Calculated properties

## TiO2 in the rutile structure with In on 1 of the Ti sites and F on 1 of the O sites in 16 formula units, space group Cm, lowest-energy configuration sampled, fully relaxed at zero pressure, a ≤ b in the parent rutile frame
r2SCAN+rVV10 results
remark: not checked against measurements; functionals disagree on how polar it is; undoped rutile TiO2 comes out much too soft; includes local shifts around the defects
site-averaged Ti polar displacement δa: 0.024 angstrom
average Ti polar off-centering along b: 0.024 angstrom
average c-axis polar displacement of titanium atoms: 0.014 angstrom

## perovskite CaTiO3:K with 2 K on Ca sites and 1 O vacancy in a 8-formula-unit supercell, most stable of the arrangements considered, mechanically free, symmetry Pm, pseudocubic a, b, c from shortest to longest
GGA-PBEsol results
remark: not checked against measurements; the perovskite cell's tilts and polarity may come from its cation order; includes local shifts around the defects
site-averaged Ti polar displacement δa: 0.000 angstrom
average Ti polar off-centering along b: 0.017 angstrom
average c-axis polar displacement of titanium atoms: 0.083 angstrom

## perovskite BaTiO3 with 1 Ba replaced by Pb in a supercell of 8 formula units, fully relaxed, R3m, pseudocubic setting, a ≤ b ≤ c
DFT-LDA results
remark: not checked against measurements; includes local shifts around the defects
site-averaged Ti polar displacement δa: 0.081 angstrom
average Ti polar off-centering along b: 0.081 angstrom
average c-axis polar displacement of titanium atoms: 0.081 angstrom

## BaTiO3 perovskite (1 Zn_Ti + 1 O vacancy per 8 f.u.), most favorable arrangement found, cell and ions relaxed, space group Cm (No. 8), referred to pseudo-cubic axes a ≤ b ≤ c
r2SCAN+rVV10 results
remark: not checked against measurements; includes local shifts around the defects
site-averaged Ti polar displacement δa: 0.059 angstrom
average Ti polar off-centering along b: 0.059 angstrom
average c-axis polar displacement of titanium atoms: 0.074 angstrom

## Ruddlesden-Popper Sr5Ti4O13 supercell (2 f.u.) containing 2 La and 2 Na on the Sr sublattice, lowest-energy arrangement found, stress-free, space group P1, axes of the ideal Ruddlesden-Popper cell with a ≤ b
DFT-LDA results
remark: not checked against measurements; includes local shifts around the defects
site-averaged Ti polar displacement δa: 0.002 angstrom
average Ti polar off-centering along b: 0.002 angstrom
average c-axis polar displacement of titanium atoms: 0.008 angstrom